Calculated properties

| Crystal | Symmetry | System | Theory | Remark | Result |
|---|---|---|---|---|---|
| HfO2(-111) (monoclinic, hydroxylated, 2.3 terminal OH nm⁻² + 2.3 bridging OH nm⁻²) | - | surface O atom (bonded to 4 Hf; 2.8 Å below the surface's top heavy atom; one of 6 alike) | r2SCAN on r2SCAN+rVV10 geometries | - | Bader effective charge of oxygen in the ground state -1.36 e; q_Bader(O) with the core hole (hole charge included) -0.83 e |
| low-cristobalite SiO2 (101) facet terminated by single silanols at 4.9/nm² | - | surface O atom (bonded to Si, and to Al of the adsorbate; 0.4 Å below the adsorbate-free surface's top heavy atom) beside the adsorbed product of the step O-AlCl2* + NH3 → O-AlCl(NH2)* + HCl (earlier: AlCl3 monomer binds at O-H and loses Cl as HCl), adsorption density 0.61 nm⁻² | r2SCAN on r2SCAN+rVV10 geometries | the product may have lower forms | Bader effective charge of oxygen in the ground state -1.62 e; q_Bader(O) with the core hole (hole charge included) -0.89 e |
| corundum (Al2O3) | - | O_i center, charge 0, atom: O with 4 Al at 1.84 to 2.05 Å, 3.2 Å from the defect | r2SCAN | - | ground-state partial charge on oxygen from Bader analysis -1.67 e; Δq_Bader(O) relative to the pristine bulk 0.00 e |
| InGaZnO4 | P2/m, monoclinic | nearest-neighbor V_Ga–Sn_In pair, Ga and Zn ordered in rows, charge -2, on the In site with 6 O at 2.17 to 2.23 Å, atom: O with 1 Sn at 2.03 Å and 2 In at 2.13 Å, 2.0 Å from the defect | r2SCAN | - | ground-state partial charge on oxygen from Bader analysis -1.23 e; Δq_Bader(O) relative to the pristine bulk 0.07 e |